Relaxed structures from a DFT study of the aqueous equilibrium [Co(C2H7O7P2)(H2O)4]²⁺ ⇌ [Co(C2H6O7P2)(H2O)4]⁺ + H⁺; ligand, in any protonation state: 1-hydroxyethane-1,1-diphosphonate

They can include metastable forms and fragments. Learned potentials proposed many of the starting structures.

A dissolved species (2 C, 1 Co, 17 H, 12 O and 2 P atoms, charge +2, singlet), relaxed in B3LYP-D4 in a continuum of water:
34
pbc="F F F"
Co -0.791 0.657 1.77
O 2.033 1.364 -0.61
P 2.108 0.274 -1.621
O 3.159 -0.859 -1.355
O 2.569 0.775 -3.043
C 0.481 -0.591 -1.795
C 0.472 -1.473 -3.046
O -0.485 0.462 -1.901
P 0.183 -1.618 -0.251
O -0.783 -0.843 0.65
O 1.5 -2.045 0.307
O -0.618 -2.918 -0.695
H 0.706 -0.869 -3.933
H -0.525 -1.918 -3.169
H 1.208 -2.284 -2.961
O -2.692 0.357 1.931
O 1.076 0.993 1.736
O -0.474 -0.519 3.266
O -0.952 2.123 3.018
O -0.983 1.842 0.291
H 2.802 -1.476 -0.65
H 2.236 1.653 -3.305
H -1.3 0.121 -2.306
H -1.547 -2.785 -0.954
H -2.981 -0.27 1.242
H -3.257 1.147 1.837
H 1.463 1.164 0.81
H 1.577 0.249 2.115
H -0.986 -0.271 4.057
H -0.732 -1.434 3.047
H -1.644 2.774 2.796
H -0.116 2.624 3.059
H -1.867 2.247 0.238
H -0.837 1.348 -0.574

A dissolved species (2 C, 1 Co, 15 H, 11 O and 2 P atoms, charge +2, singlet), relaxed in B3LYP-D4 in a continuum of water:
31
pbc="F F F"
Co 1.447 -0.631 0.735
O 1.097 0.818 -0.448
P -0.149 1.487 -0.985
O -0.534 2.817 -0.259
O 0.051 1.994 -2.448
C -1.534 0.286 -0.856
C -2.871 0.866 -1.304
O -1.155 -0.878 -1.592
P -1.507 -0.173 0.938
O -0.328 -1.151 1.082
O -1.385 1.08 1.742
O -2.83 -0.948 1.293
H -2.809 1.181 -2.357
H -3.15 1.734 -0.692
H -3.648 0.096 -1.206
O 1.403 -1.858 -0.741
O 1.373 0.543 2.259
O 2.032 -2.065 1.871
O 3.311 -0.187 0.483
H -0.875 2.635 0.65
H 0.482 1.381 -3.073
H -1.379 -0.759 -2.531
H -2.953 -1.823 0.879
H 2.114 -1.695 -1.388
H 0.553 -1.705 -1.222
H 1.991 1.293 2.176
H 0.467 0.935 2.32
H 1.978 -1.812 2.812
H 1.462 -2.851 1.774
H 3.896 -0.962 0.402
H 3.451 0.353 -0.316

A dissolved species (2 C, 1 Co, 15 H, 11 O and 2 P atoms, charge +2, singlet), relaxed in B3LYP-D4 in a continuum of water:
31
pbc="F F F"
Co 1.453 -0.626 0.721
O 1.088 0.81 -0.471
P -0.16 1.452 -1.034
O -0.56 2.8 -0.35
O 0.044 1.919 -2.51
C -1.536 0.243 -0.884
C -2.878 0.806 -1.339
O -1.15 -0.928 -1.605
P -1.502 -0.189 0.915
O -0.318 -1.161 1.071
O -1.382 1.074 1.702
O -2.821 -0.966 1.283
H -2.819 1.11 -2.395
H -3.163 1.679 -0.736
H -3.648 0.031 -1.23
O 1.421 -1.866 -0.746
O 1.368 0.56 2.233
O 2.053 -2.031 1.887
O 3.315 -0.239 0.378
H -0.898 2.648 0.565
H 0.489 1.293 -3.113
H -1.384 -0.827 -2.544
H -2.943 -1.845 0.877
H 2.13 -1.686 -1.391
H 0.568 -1.734 -1.227
H 1.976 1.317 2.149
H 0.457 0.944 2.28
H 1.62 -1.989 2.76
H 1.837 -2.911 1.525
H 3.451 0.678 0.076
H 3.891 -0.366 1.154

A dissolved species (2 C, 1 Co, 15 H, 11 O and 2 P atoms, charge +2, singlet), relaxed in B3LYP-D4 in a continuum of water:
31
pbc="F F F"
Co 1.489 -0.466 0.682
O 1.048 0.976 -0.486
P -0.226 1.581 -1.029
O -0.677 2.898 -0.316
O -0.052 2.088 -2.496
C -1.548 0.313 -0.893
C -2.916 0.82 -1.337
O -1.11 -0.83 -1.632
P -1.487 -0.137 0.902
O -0.26 -1.056 1.042
O -1.43 1.123 1.699
O -2.764 -0.984 1.267
H -2.874 1.137 -2.389
H -3.237 1.673 -0.723
H -3.651 0.01 -1.234
O 1.524 -1.603 -0.867
O 1.418 0.773 2.157
O 2.048 -1.856 1.877
O 3.344 0.026 0.385
H -1.001 2.71 0.598
H 0.407 1.493 -3.118
H -1.343 -0.721 -2.57
H -2.838 -1.865 0.856
H 0.638 -1.536 -1.301
H 1.647 -2.545 -0.647
H 0.495 1.11 2.251
H 1.63 0.34 3.005
H 1.299 -2.449 2.076
H 2.77 -2.421 1.542
H 3.946 -0.208 1.114
H 3.712 -0.395 -0.414

A dissolved species (2 C, 1 Co, 17 H, 12 O and 2 P atoms, charge +2, singlet), relaxed in B3LYP-D4 in a continuum of water:
34
pbc="F F F"
Co 0.11 -0.459 -1.951
O 0.715 0.663 -0.581
P -0.038 1.643 0.335
O 0.988 2.772 0.761
O -1.271 2.227 -0.267
C -0.392 0.69 1.888
C -0.922 1.596 2.998
O -1.324 -0.354 1.568
P 1.17 -0.146 2.403
O 1.33 -1.447 1.499
O 0.986 -0.641 3.89
O 2.327 0.757 2.261
H -0.166 2.336 3.296
H -1.194 0.992 3.875
H -1.814 2.131 2.641
O -1.145 0.857 -2.555
O 1.433 0.366 -3.098
O -1.177 -1.343 -0.858
O -0.454 -1.63 -3.385
O 1.458 -1.68 -1.33
H 1.744 2.41 1.276
H -2.233 -0.034 1.7
H 0.763 -2.209 1.725
H 0.228 -1.225 4.083
H -1.976 0.47 -2.885
H -1.38 1.461 -1.788
H 1.055 0.731 -3.918
H 2.146 -0.241 -3.367
H -1.226 -1.009 0.09
H -2.081 -1.27 -1.215
H -0.597 -2.554 -3.108
H 0.163 -1.665 -4.139
H 1.533 -1.578 -0.351
H 1.239 -2.616 -1.49

A dissolved species (2 C, 1 Co, 15 H, 11 O and 2 P atoms, charge +2, singlet), relaxed in B3LYP-D4 in a continuum of water:
31
pbc="F F F"
Co 1.296 -0.104 -1.125
O 0.365 -1.539 -0.331
P -1.058 -1.564 0.254
O -1.167 -2.864 1.144
O -2.199 -1.49 -0.699
C -1.169 -0.082 1.363
C -2.395 -0.116 2.27
O 0.051 -0.008 2.104
P -1.212 1.313 0.162
O 0.045 1.255 -0.679
O -2.543 1.214 -0.65
O -1.371 2.701 0.858
H -2.432 0.8 2.879
H -3.32 -0.188 1.683
H -2.326 -0.986 2.937
O 0.417 -0.424 -2.806
O 2.621 -1.398 -1.656
O 2.305 1.297 -1.991
O 2.223 0.131 0.533
H -0.385 -3.091 1.68
H -0.045 0.611 2.849
H -2.719 0.27 -0.912
H -0.571 3.087 1.262
H 0.001 0.383 -3.162
H -0.302 -1.078 -2.718
H 3.378 -1.421 -1.041
H 2.993 -1.231 -2.542
H 2.037 2.177 -1.666
H 3.27 1.239 -1.86
H 2.665 0.997 0.595
H 1.545 0.109 1.266

A dissolved species (2 C, 1 Co, 17 H, 12 O and 2 P atoms, charge +2, singlet), relaxed in B3LYP-D4 in a continuum of water:
34
pbc="F F F"
Co 0.094 -0.525 -1.937
O 0.739 0.648 -0.629
P 0.035 1.711 0.233
O 1.122 2.791 0.628
O -1.151 2.342 -0.415
C -0.411 0.848 1.813
C -0.889 1.829 2.882
O -1.418 -0.129 1.508
P 1.076 -0.078 2.385
O 1.176 -1.412 1.52
O 0.829 -0.522 3.879
O 2.29 0.749 2.246
H -1.223 1.278 3.772
H -1.731 2.419 2.488
H -0.085 2.519 3.171
O -1.201 0.751 -2.553
O 1.365 0.273 -3.158
O -1.221 -1.32 -0.809
O -0.455 -1.734 -3.347
O 1.458 -1.717 -1.298
H 1.844 2.407 1.176
H -2.299 0.279 1.569
H 0.567 -2.136 1.761
H 0.04 -1.066 4.064
H -2.066 0.335 -2.719
H -1.349 1.439 -1.836
H 1.057 0.286 -4.082
H 2.218 -0.198 -3.16
H -1.034 -2.262 -0.641
H -1.302 -0.891 0.1
H -1.139 -2.377 -3.084
H 0.274 -2.256 -3.73
H 1.503 -1.624 -0.316
H 1.286 -2.659 -1.481

A dissolved species (2 C, 1 Co, 17 H, 12 O and 2 P atoms, charge +2, singlet), relaxed in B3LYP-D4 in a continuum of water:
34
pbc="F F F"
Co 0.115 -0.405 -1.976
O 0.737 0.683 -0.585
P 0.031 1.724 0.299
O 1.134 2.729 0.818
O -1.096 2.439 -0.363
C -0.518 0.795 1.808
C -1.004 1.744 2.905
O -1.574 -0.052 1.346
P 0.926 -0.211 2.369
O 1.036 -1.508 1.447
O 0.453 -0.723 3.785
O 2.184 0.564 2.308
H -1.448 1.162 3.725
H -1.766 2.421 2.495
H -0.175 2.342 3.307
O -1.148 0.917 -2.559
O 1.433 0.451 -3.103
O -1.244 -1.249 -0.941
O -0.398 -1.525 -3.468
O 1.446 -1.647 -1.358
H 1.825 2.28 1.359
H -2.008 -0.51 2.087
H 0.34 -2.18 1.576
H 1.034 -1.364 4.238
H -2.023 0.527 -2.738
H -1.284 1.589 -1.826
H 1.216 0.418 -4.053
H 2.312 0.038 -3.012
H -1.048 -2.191 -0.788
H -1.387 -0.845 -0.029
H -1.15 -2.117 -3.281
H 0.317 -2.096 -3.808
H 1.447 -1.625 -0.371
H 1.284 -2.574 -1.615

A dissolved species (2 C, 1 Co, 17 H, 12 O and 2 P atoms, charge +2, quintet), relaxed in B3LYP-D4 in a continuum of water:
34
pbc="F F F"
Co -1.497 0.687 -0.995
O -0.063 -0.807 -0.881
P 0.392 -1.706 0.219
O 0.344 -3.242 -0.112
O -0.44 -1.53 1.54
C 2.209 -1.536 0.588
C 2.615 -2.21 1.907
O 2.897 -1.902 -0.494
P 2.657 0.352 0.748
O 2.411 1.011 -0.629
O 4.037 0.439 1.241
O 1.524 0.944 1.683
H 2.15 -1.719 2.772
H 3.708 -2.175 2.009
H 2.293 -3.261 1.883
O 0.145 2.08 -1.348
O -2.917 2.232 -1.161
O -1.255 0.993 1.127
O -3.057 -0.65 -0.551
O -1.651 0.391 -3.072
H -0.533 -3.626 -0.3
H -0.853 -0.625 1.616
H 1.5 1.375 -0.887
H 1.604 0.738 2.634
H 0.058 2.912 -0.848
H 0.214 2.347 -2.282
H -2.618 3.051 -1.588
H -3.363 2.507 -0.344
H -0.412 1.417 1.377
H -1.964 1.456 1.605
H -3.034 -1.032 0.341
H -3.963 -0.325 -0.678
H -2.31 0.934 -3.535
H -0.83 0.481 -3.583

A dissolved species (2 C, 1 Co, 15 H, 11 O and 2 P atoms, charge +2, quintet), relaxed in B3LYP-D4 in a continuum of water:
31
pbc="F F F"
Co -1.344 1.031 -0.737
O 0.194 0.044 -1.628
P 1.585 -0.11 -1.068
O 2.224 1.254 -0.66
O 2.629 -0.672 -2.088
C 1.58 -1.287 0.376
C 2.727 -0.945 1.33
O 1.789 -2.604 -0.106
P -0.068 -1.16 1.206
O -0.666 0.208 1.014
O -0.983 -2.284 0.61
O 0.22 -1.542 2.69
H 2.785 -1.716 2.109
H 3.673 -0.928 0.772
H 2.573 0.035 1.8
O -2.435 -0.772 -1.081
O -0.016 2.625 -0.099
O -1.954 1.979 -2.107
O -2.93 1.65 0.508
H -2.567 2.731 -2.016
H -2.691 1.607 1.45
H -0.159 3.458 -0.582
H -3.379 -0.697 -0.854
H 1 -2.947 -0.56
H -1.621 -1.938 -0.074
H 2.58 -1.627 -2.283
H -3.226 2.562 0.352
H -2.403 -1.066 -2.009
H -0.543 -1.663 3.287
H -0.117 2.84 0.846
H 1.543 1.935 -0.397

A dissolved species (2 C, 1 Co, 15 H, 11 O and 2 P atoms, charge +2, quintet), relaxed in B3LYP-D4 in a continuum of water:
31
pbc="F F F"
Co -1.303 0.434 0.634
O -0.586 0.168 -1.313
P 0.739 -0.03 -1.959
O 0.643 -0.753 -3.352
O 1.583 1.253 -2.247
C 1.903 -1.07 -0.91
C 1.414 -2.527 -0.883
O 3.173 -0.885 -1.286
P 1.797 -0.353 0.846
O 0.42 -0.551 1.376
O 2.244 1.141 0.809
O 2.934 -1.16 1.545
H 2.012 -3.106 -0.166
H 1.549 -2.956 -1.886
H 0.354 -2.59 -0.602
O -1.925 0.686 2.629
O -2.98 1.432 -0.153
O -2.366 -1.378 0.555
O -0.142 2.303 0.689
H -0.01 -1.475 -3.425
H 1.16 1.957 -2.775
H 1.461 1.768 0.764
H 3.061 -1.019 2.504
H -1.313 1.165 3.212
H -2.794 1.098 2.763
H -3.758 1.503 0.425
H -2.82 2.328 -0.49
H -3.121 -1.401 -0.055
H -2.703 -1.71 1.403
H -0.358 2.871 1.449
H -0.269 2.857 -0.101

A dissolved species (2 C, 1 Co, 17 H, 12 O and 2 P atoms, charge +2, quintet), relaxed in B3LYP-D4 in a continuum of water:
34
pbc="F F F"
Co -1.838 -1.351 1.046
O -0.106 -1.441 0.003
P 0.602 -0.774 -1.125
O 1.639 -1.726 -1.795
O -0.495 -0.32 -2.164
C 1.536 0.716 -0.559
C 2.399 0.331 0.649
O 0.546 1.686 -0.222
P 2.599 1.332 -1.946
O 3.626 2.366 -1.353
O 3.294 0.202 -2.606
O 1.642 2.074 -2.957
H 3.163 -0.41 0.374
H 2.901 1.231 1.03
H 1.76 -0.085 1.439
O -1.54 0.723 1.309
O -3.557 -0.974 2.173
O -0.732 -1.418 2.85
O -2.136 -3.114 1.04
O -2.9 -0.883 -0.696
H 0.043 -2.002 2.79
H -2.328 -0.552 -1.416
H -3.419 -0.416 2.958
H -0.81 1.123 0.775
H 0.95 2.384 0.324
H -2.774 -3.503 1.666
H 1.089 2.798 -2.608
H -0.217 0.081 -3.01
H -4.303 -0.576 1.692
H 3.288 3.229 -1.045
H -2.331 1.258 1.133
H -0.379 -0.54 3.076
H -3.598 -0.217 -0.58
H 2.388 -1.234 -2.246

A dissolved species with 12 outer waters (2 C, 1 Co, 39 H, 23 O and 2 P atoms, charge +2, singlet), relaxed in B3LYP-D4 in a continuum of water:
67
pbc="F F F"
Co 0.559 -0.063 0.786
O -0.04 1.5 -0.112
P -1.244 1.87 -0.959
O -1.696 3.318 -0.664
O -0.95 1.782 -2.485
C -2.59 0.665 -0.603
C -3.97 1.199 -0.987
O -2.278 -0.563 -1.269
P -2.485 0.275 1.212
O -1.187 -0.555 1.382
O -2.584 1.514 2.036
O -3.693 -0.671 1.527
H -3.987 1.491 -2.047
H -4.234 2.074 -0.379
H -4.72 0.413 -0.825
O 0.281 -1.177 -0.751
O 0.848 0.972 2.382
O 1.332 -1.551 1.726
O 2.298 0.38 0.135
H -1.588 3.648 0.357
H 0.058 1.831 -2.749
H -2.455 -0.477 -2.246
H -3.732 -1.604 1.1
H 0.903 -0.977 -1.513
H -0.656 -1.064 -1.068
H 1.037 1.943 2.177
H 0.042 0.965 2.927
H 0.907 -1.714 2.622
H 1.22 -2.402 1.219
H 2.46 1.347 -0.038
H 3.059 -0.013 0.634
O -1.416 3.919 1.716
H -1.794 3.061 2.036
H -0.439 3.839 1.83
O -3.8 -3.068 0.619
H -2.937 -3.36 1.008
H -3.68 -3.109 -0.343
O 1.319 3.478 1.763
H 1.934 3.968 2.33
H 1.749 3.414 0.877
O 0.177 -2.251 3.999
H -0.519 -2.752 3.523
H -0.297 -1.546 4.468
O 2.027 -0.768 -2.692
H 2.879 -1.093 -2.289
H 1.883 -1.308 -3.485
O 4.134 -1.175 1.269
H 3.424 -1.589 1.794
H 4.841 -0.949 1.892
O 1.522 1.856 -2.994
H 1.812 0.904 -2.953
H 1.768 2.186 -3.872
O -2.566 -0.135 -3.909
H -2.085 -0.767 -4.465
H -1.964 0.626 -3.811
O -1.424 -3.281 1.891
H -1.328 -2.324 1.683
H -0.697 -3.698 1.387
O 0.875 -3.78 0.316
H 0.709 -3.313 -0.521
H 1.551 -4.449 0.128
O 4.306 -1.635 -1.521
H 4.531 -2.558 -1.712
H 4.29 -1.571 -0.542
O 2.585 2.92 -0.636
H 2.228 2.71 -1.53
H 3.487 3.245 -0.778

A dissolved species with 12 outer waters (2 C, 1 Co, 41 H, 24 O and 2 P atoms, charge +2, singlet), relaxed in B3LYP-D4 in a continuum of water:
70
pbc="F F F"
Co 0.15 -0.023 1.648
O 2.557 0.901 -0.99
P 2.614 -0.104 -2.097
O 3.896 -1.025 -2.073
O 2.645 0.524 -3.517
C 1.191 -1.284 -2.01
C 1.171 -2.211 -3.228
O 0.023 -0.46 -1.986
P 1.338 -2.258 -0.418
O 0.456 -1.581 0.616
O 2.805 -2.429 -0.123
O 0.71 -3.68 -0.676
H 1.149 -1.617 -4.152
H 0.27 -2.838 -3.188
H 2.052 -2.868 -3.247
O -1.708 -0.566 1.671
O 1.968 0.54 1.57
O 0.555 -1.125 3.183
O -0.201 1.511 2.759
O -0.211 1.079 0.145
H 3.799 -1.678 -1.322
H 2.345 1.516 -3.627
H -0.802 -0.968 -1.737
H -0.275 -3.78 -0.461
H -1.806 -1.456 2.12
H -2.313 0.095 2.102
H 2.219 0.698 0.616
H 2.6 -0.173 1.897
H 0.377 -0.664 4.058
H -0.007 -1.931 3.154
H -1.175 1.702 2.802
H 0.227 2.331 2.351
H -1.112 1.514 0.126
H -0.112 0.566 -0.702
O 0.832 3.684 1.69
H 1.662 3.962 2.107
H 1.042 3.593 0.734
O -1.494 -3.006 2.609
H -1.625 -3.459 1.743
H -2.114 -3.418 3.23
O 3.701 -1.333 2.181
H 3.446 -1.875 2.943
H 3.448 -1.865 1.385
O -2.565 2.303 -0.058
H -2.467 3.232 -0.317
H -2.99 1.847 -0.83
O -3.407 0.875 -2.202
H -2.674 1.102 -2.831
H -4.237 1.029 -2.678
O 1.977 2.949 -3.801
H 1.208 3.035 -4.387
H 1.668 3.244 -2.909
O 1.247 3.308 -1.147
H 1.685 2.429 -1.042
H 0.305 3.09 -1.217
O -1.81 -3.846 -0.033
H -2.309 -4.62 -0.336
H -2.2 -3.061 -0.487
O -2.288 -1.348 -1.01
H -2.867 -0.692 -1.462
H -2.142 -0.979 -0.113
O 0.21 0.324 5.355
H -0.596 0.166 5.872
H 0.012 1.108 4.81
O -2.867 1.638 2.53
H -3.622 1.893 3.08
H -2.997 2.015 1.626
O -1.16 1.389 -3.672
H -0.815 2.266 -3.443
H -0.588 0.76 -3.18
